DFT results

amorphous InGaZnO4 of low density (5.24 g/cm³), O atom (neighbours Zn at 1.85 Å (which has 3 O), Ga at 1.90 Å (5 O), Ga at 1.95 Å (4 O); 3.53 Å from the defect) at an O vacancy (charge 0; the missing O was bonded to 1 In, 1 Ga and 1 Zn; nearest metals Ga at 1.5 Å, In at 1.9 Å, Zn at 3.0 Å, Zn at 3.4 Å and Zn at 3.7 Å); LAK with a full core hole on r2SCAN geometries (remark: such values missed their lab check; a learned potential made the glass); O K-edge XAS onset shift vs. the same atom in the defect-free structure: -0.17 eV; O K-edge XAS spectral centroid relative to that of the same atom in the absence of the defect: 0.19 eV